DFT results

Mg₄IrAgSn₂ (P6̄m2, #187) by DFT (PBEsol) -> formation energy -0.27 eV per atom
NbSnO₄ (P2₁3, #198) by r2SCAN meta-GGA -> lowest optical phonon at the zone centre (negative if imaginary) -146.7 cm⁻¹
LaSc₃ (Cmmm, #65) by r2SCAN meta-GGA -> longitudinal speed of sound in a polycrystal 4.257 km/s, transverse speed of sound in a polycrystal 2.465 km/s, elastic Debye temperature 270.9 K
ZnTeO₄ (P2/c, #13) by DFT (PBEsol) -> calculated smallest direct gap 1.089 eV
CsO₃Cl (P2₁/m, #11) by DFT (PBEsol) (remark: without LO-TO splitting) -> highest zone-center phonon 928 cm⁻¹
Ir₃WO₈ (Immm, #71) by TPSS -> magnetic moment 0.02 μB per atom
In4GaSb5 (R3m) by TASK (remark: doubtful: so small a gap may close between the k-points) -> calculated band gap 0.07 eV; vs experiment: Ga0.2In0.8Sb (alloy, F-43m): band gap 0.23 eV (polycrystal, 300 K, electrical and optical)
Na₆Ga₂As₃P (Cm, #8) by DFT (PBEsol) -> hole mass (harmonic mean over directions) 0.814 m_e, shear modulus (Hill average) 10.31 GPa, Young's modulus (Hill average) 26.64 GPa, Poisson's ratio (Hill average) 0.291, longitudinal speed of sound in a polycrystal 3.361 km/s